Formula  Space group  Case  Method  Remark  Result
WSSe  -  P at the S position in a sheet, 1 of 12 replaced  PBE  -  total spin moment m_s of the cell 1 Bohr magnetons; largest on-site spin moment 0.373 Bohr magnetons
wurtzite ZnS  P63mc  P substituting for S, 1 in 18  revPBE  doubtful: the moment doesn't fit the electron count, so bands are partly filled on this k-mesh  total spin moment m_s of the cell 0.847 Bohr magnetons; largest on-site spin moment 0.321 Bohr magnetons
Ga2Al3As3Sb2  Cm, monoclinic  neutral Sb vacancy (next to 4 Al), cell size N_atoms = 30  PBE0  doubtful  total spin moment m_s of the cell 0.000 Bohr magnetons; largest on-site spin moment 0.001 Bohr magnetons
zirconium sulfide ZrS2  -  neutral Zr vacancy in a sheet, cell size N_atoms = 36  LDA  doubtful  total spin moment m_s of the cell 0.500 Bohr magnetons; largest on-site spin moment 0.045 Bohr magnetons
Sc2GaAlO6  R3  Zn substituting for Ga, 1 in 4  r2SCAN  -  total spin moment m_s of the cell 1 Bohr magnetons; largest on-site spin moment 0.125 Bohr magnetons
Ga5Al2As7  Cm  neutral As interstitial, 42-atom cell  r2SCAN  doubtful: the moment doesn't fit the electron count, so bands are partly filled on this k-mesh  total spin moment m_s of the cell 0.543 Bohr magnetons; largest on-site spin moment 0.086 Bohr magnetons
orthorhombic LaTaO4  -  Ru at the Ta position, 1 of 4 replaced  r2SCAN  -  total spin moment m_s of the cell 3 Bohr magnetons; largest on-site spin moment 1.509 Bohr magnetons
K2TaNbO6  P4/mmm  neutral H interstitial, 40-atom cell  PBEsol  doubtful  total spin moment m_s of the cell 0.333 Bohr magnetons; largest on-site spin moment 0.161 Bohr magnetons
Li3PS2Se2  P-421m, tetragonal  neutral Li on the Se site, cell size N_atoms = 32  LDA  doubtful  total spin moment m_s of the cell 0.333 Bohr magnetons; largest on-site spin moment 0.045 Bohr magnetons
manganese bismuth telluride MnBi2Te4  -  Al at the Mn position in a sheet, 1 of 4 replaced  LDA  doubtful: the moment doesn't fit the electron count, so bands are partly filled on this k-mesh  total spin moment m_s of the cell 14.22 Bohr magnetons; largest on-site spin moment 4.223 Bohr magnetons
GeSi2N4  Pm  Al substituting for Ge (site 1 of 2), 1 in 4  PBE  doubtful: the moment doesn't fit the electron count, so bands are partly filled on this k-mesh  total spin moment m_s of the cell 0.688 Bohr magnetons; largest on-site spin moment 0.073 Bohr magnetons
ScCl3  -  Te substituting for Cl in a sheet, 1 in 24  PBE  -  total spin moment m_s of the cell 1 Bohr magnetons; largest on-site spin moment 0.489 Bohr magnetons
A15 V3Si  -  As at the Si position, As doping level: 12.5%  PBE  -  total spin moment m_s of the cell 0.096 Bohr magnetons; largest on-site spin moment 0.003 Bohr magnetons
Lu4P2S3  P-6m2, hexagonal  Si at the P position (site 2 of 2), 1 of 6 replaced  r2SCAN+rVV10  doubtful  total spin moment m_s of the cell 0.407 Bohr magnetons; largest on-site spin moment 0.073 Bohr magnetons
A15 V3Au  Pm-3n, cubic  Ni at the Au position, 1 of 8 replaced  PBEsol  doubtful  total spin moment m_s of the cell 3.248 Bohr magnetons
BiTe  P-3m1  Sn substituting for Bi (site 3 of 3), 1 in 18  PBE+D3(BJ)  doubtful  total spin moment m_s of the cell 0.435 Bohr magnetons; largest on-site spin moment 0.035 Bohr magnetons